Calculated properties

transition-state theory on ωB97M-V//r²SCAN+rVV10 run on amorphous SiO2 with 4.1 OH per nm², tetrakis(dimethylamido)hafnium adsorbed on a full inhibitor layer of pivalic acid (bound by tBuCOOH + OH* → C5H9O2* + H2O; 2.8 per nm²), 1.45 nm² cell (remark: not checked against measurements; one patch of a glass that a learned potential made; the slab has a lower form; with estimated vibrations) finished: decadic logarithm of the molecular desorption rate constant in s⁻¹ at 150 °C = 10.4, decadic logarithm of the molecular desorption rate constant in s⁻¹ at 250 °C = 12.1